DFT results

| compound | space group | system | method | remark | result | measured |
|---|---|---|---|---|---|---|
| LiCrVO4 | Imma | - | r²SCAN+U | - | V/N 10.1 Å3/atom | - |
| GeAsSe | Pnna | - | r²SCAN+rVV10 | - | magnetic moment per atom 0.00 μ_B/atom | - |
| hexagonal LaRh3Ge2 | P63/mmc, No. 194 | - | phonons alone in r²SCAN, at 300 K | - | electron mean free path λ at 300 K (r2SCAN, with any SOC correction) 5.2 nm; ρph(300 K) 31.37 μΩ cm | - |
| tetragonal CdZn3Te4 | I-42m, No. 121 | temperature: 300 | r²SCAN | - | lattice thermal conductivity along the most conductive direction at 300 K (BTE, r2SCAN) 7.82 W/m·K; direction-averaged phonon thermal conductivity of the isotopically pure crystal at 300 K from the Boltzmann transport equation with r2SCAN 7.86 W/m·K; four-phonon scattering rate of heat-carrying phonons normalized to their total rate at 300 K (Boltzmann equation, r2SCAN functional) 17.6 %; mean free path above which phonons carry half of the heat at 300 K (Boltzmann transport, r²SCAN) 170.9 nm; r2SCAN-BTE κl ∥ a at 300 K 7.82 W/m·K; κ_lat,b (300 K, BTE, r2SCAN) 7.82 W/m·K | - |
| orthorhombic Ir2S3 | Pbcn, No. 60 | wavelength: 940, thickness: 600, diameter: 5, bias: 1.2, gap: G0W0, bands: hse06 | G0W0 from r²SCAN, with r²SCAN's spin-orbit correction | - | calculated absorber energy bandgap (Eg) in the photodiode 1.50 eV | - |
| orthorhombic GdPd | Cmcm, No. 63 | - | r²SCAN | the magnetic order is undecided | largest site-resolved magnetic moment 7.13 μ_B; net magnetization 1.89 T; E(lowest non-FM order) − E(FM) 2 meV per magnetic atom | saturation magnetisation = 2.02 T (CrB type, polycrystal, 3.95 K, vibrating sample magnetometer) |
| monoclinic RbCrSnS4 | Pm, No. 6 | - | PBEsol+U, on the structure from r²SCAN+rVV10, of the electrons alone, at long wavelengths | - | birefringence magnitude 0.791; real part of the refractive index 2.464 | - |
| Sr3As4O12 | Im-3m | - | r²SCAN | - | K0 169 GPa | - |
| tetragonal CuGa3P2Se2 | P-4m2, No. 115 | - | r²SCAN | - | lattice thermal conductivity along the most conductive direction at 300 K (BTE, r2SCAN) 12.51 W/m·K | - |
| TaCoB2 | Pnma | - | r²SCAN, from the optical spectrum | - | free-carrier plasma energy 2.07 eV | - |
| B2 FeCo | Pm-3m | - | r²SCAN+rVV10 | - | density 8.42 g cm⁻³; formation energy with respect to competing phases -21 meV per atom; cohesive energy of the solid 5.18 eV per atom; N(EF) 0.32 per eV per atom | density = 8.23 g/cm³ (wairauite, calculated from X-ray cell) |
| orthorhombic Cu2ZnGeTe2S2 | P21212, No. 18 | - | r²SCAN+rVV10 with independent particles and HSE06's gap | - | spread in the absorption edge across light polarizations 0.27 eV; ε∞ (IPA) 10.16; theoretical maximum solar cell efficiency for a film 500 nm thick 25.6 %; absorption coefficient at 589 nm 19.93 per μm | - |